Simulation summary

At the r²SCAN level, N transport along the Σ9 (114)[1$\bar{1}$0] symmetric tilt GB in bcc Mo (remark: this method missed its lab check) shows an energy of the substitutional N above the most stable state of N there of 1.60 eV and an energy of the interstitial N above the most stable state of N there of 0.00 eV.
According to GGA-PBEsol, N diffusion along the Cu Σ5(001) twist GB (fcc) (remark: the same calculation in r2SCAN missed its lab check) has an energy of the substitutional N above the most stable state of N there of 0.76 eV and an energy of the interstitial N above the most stable state of N there of 0.00 eV.